Simulation summary

compound & symmetry & case & functional & remark & result \\
\hline
the gas-phase reaction Si2Cl6 → SiCl3 + SiCl3 & - & - & PBE0-D3(BJ) & - & Si-Si distance to the leaving ligand in the reactant 2.329 Å; summed Wiberg-Mayer bond order to the departing ligand 0.79; compliance-based force constant of the bond that breaks 182 N/m; total Bader charge of the departing ligand in the reactant complex 0.00 e; electronic dissociation energy to unrelaxed fragments 314 kJ/mol \\
polar orthorhombic hafnia & Pca2₁, #29 & point defect Y(Hf), μ_tot(q = +1) = 2 μB, μ_tot(q = 0) = 1 μB & hybrid DFT (HSE06) & the same atoms are lower as another defect; the carrier changes its orbital on the way; from an extrapolated curve; such barriers missed their lab check, and real ones can be far lower & classical hole trapping barrier from configuration-coordinate potential energy curves, defect charge 0 before capture 0.09 eV; ΔEb for h⁺ capture (Marcus), initial charge state 0 0.11 eV \\
gas-phase dissociative electron attachment e⁻ + AlMeBr2 → AlBr2 + CH3⁻ & - & - & B2GP-PLYP-D3(BJ)//ωB97X-D3(BJ) & not checked against measurements & 0 K thermochemical limit for the reaction 3.46 eV \\
a-SiO₂ with an OH site density of 4.1 sites/nm² & - & reaction O-H* + MoO2Cl2 → O-MoO2Cl* + HCl at a full inhibitor layer of bis(dimethylamino)dimethylsilane (bound by SiMe2(NMe2)2 + H* → SiC4H12N* + C2H7N; 2.1 per nm²), less one molecule per cell,, cell footprint 1.45 nm² & optB88-vdW//r2SCAN+rVV10 & not checked against measurements; a higher saddle may lie on the way; an unconfirmed saddle; one patch of a glass that a learned potential made; the reference layer relaxed to a lower form; the slab has a lower form & apparent barrier (transition state vs. separated reactants) 0.09 eV; ΔE‡ (from the adsorbed state) 0.79 eV \\
oxygen vacancy in low-density amorphous InGaZnO₄ (5.24 g/cm³) & - & average for O sites with 1 In, 2 Ga and 1 Zn nearest neighbors & DFT (r2SCAN) & a learned potential made the glass; not checked against measurements & energy relative to the mean O site, charge state +2 -0.34 eV \\
gaseous TiCpCl3 & - & - & PBE0-D3(BJ) & - & total dipole moment 4.38 D; HOMO level -7.89 eV; computed HOMO-LUMO separation 5.03 eV; zero-point vibrational energy (ZPVE) 235.6 kJ/mol; standard-state entropy at 298 K 400 J/(mol K); harmonic frequency of the strongest IR band 447 1/cm \\
Ru2Si & Pnma & Ru on Si's site paired with one Si vacancy & r2SCAN + transition-state theory with r2SCAN vibrations & this method missed its lab check on diffusion in compounds; its lowest form is Ru vacancy plus 2 × Ru on Si's site; a lower path may exist & log₁₀ of the defect's own diffusivity parallel to a (cm²/s, not multiplied by defect concentration) at 300 °C -32.8 \\
dissociative electron ionisation of isolated WH₄ to WH₃⁺ + H + 2e⁻ (cation rearranged) & - & - & B2GP-PLYP-D3(BJ)//ωB97X-D3(BJ) & not checked against measurements; a ground state's spin is unsure & 0 K thermochemical limit for the reaction 11.44 eV \\
TiN(111) slab capped by a complete O plane in place of the next N plane, with one O–H bond per three capping O atoms & - & surface Ti atom (bonded to 3 O, and to O and 2 Cl of the adsorbate; 1.1 Å above the adsorbate-free surface's top heavy atom) beside intact adsorbed MoOCl4, adsorbed at a surface density of 1.08 × 10¹⁴ per cm² & RPBE ΔSCF on r2SCAN+rVV10 geometries & its lab check passed, but had no case like this; an idealized termination; its calibration, in a metal, may not carry over; a bond of the surface opens & Ti 2p3/2 core-level binding energy relative to EF (calibrated against one experimental peak) 455.00 eV \\
gas-phase dissociative electron attachment e⁻ + HfPhCl3 → HfPhCl2⁻ + Cl & - & - & B2GP-PLYP-D3(BJ)//ωB97X-D3(BJ) & not checked against measurements & 0 K thermochemical limit for the reaction 4.36 eV \\
three-coordinated Si defect (2 × Si, 1 × O neighbors) near the interface of Si(001) with a SiO₂/HfO₂ stack, SiO₂ next to the Si & - & 0.6 Å into the Si from interface 1, the upper (001) face of Si against SiO2, total charge 0, reaction: Si-H + HF → Si-F + H2 & r2SCAN + harmonic transition-state theory & one path at one site in one model; only H's modes are counted; no tunnelling; not checked against measurements & H/D KIE for the forward step at 125 °C 2.1; H/D KIE for the forward step at 400 °C 1.7; hydrogen/deuterium rate ratio of the back reaction at 125 °C 1.3; hydrogen/deuterium rate ratio of the back reaction at 400 °C 1.6 \\
NiCl₂ (10-14) surface & - & reaction Ni(OiPr)* + Cl* + iPrOH(g) → Ni(OiPr)2* + HCl(g) at a top Ni atom (originally bonded to 5 Cl), simulation cell with a 1.44 nm² cross-section parallel to the surface & HSE06-D3(BJ)//r2SCAN+rVV10 & not checked against measurements & reaction energy of the ligand's uptake 0.80 eV \\